DFT results

## tetragonal Mn3Ni (I4/mmm)
r2SCAN results
bulk modulus: 110 GPa

## SrCa2Mg9 (R-3m)
r2SCAN results
bulk modulus: 32 GPa